BaAu₂O₄ (space group I4₁/a) by r²SCAN+U -> shear elastic modulus 34 GPa, Young's modulus 92 GPa
LaPd5 (space group P6/mmm) by DFT-r2SCAN -> width of the photon-energy range with indefinite permittivity 0.00 eV, CIE 1976 a,b chroma 3, color coordinate L* 81, CIE a* -2, CIE b* 2, lowest plasma energy E_p over electric-field directions 3.71 eV
Mg₂NCl (space group R3̄m) by DFT-r2SCAN -> mass per unit volume 2.92 g/cm³, energy above the convex hull of competing phases 5 meV atom⁻¹, energy of cohesion 3.76 eV atom⁻¹
orthorhombic MgSiN₂ by strained cells' stresses (r²SCAN+rVV10) -> longitudinal modulus used as AMSET input 339 GPa